First-principles data

crystal  space group  system  functional  ⁶⁹Ga quadrupolar coupling constant CQ [MHz]  quadrupole asymmetry parameter  net spin within the atom's Voronoi cell [electrons]  local s-channel spin population (PAW-sphere projection) [electrons]  atomic p spin population ρp (PAW sphere) [electrons]  d-projected spin magnetization within the atom's PAW sphere [electrons]
wurtzite GaN  P63mc  Fe on Ga's site next to Sn on Ga's site, charge 0, spin 2, about Cs symmetry, nucleus: Ga with 4 N at 1.90 to 1.97 Å, 3.2 Å from the atom with the most spin, mean of 2 alike  HSE06  -12.1  0.45  0.007  0.001  0.002  0.003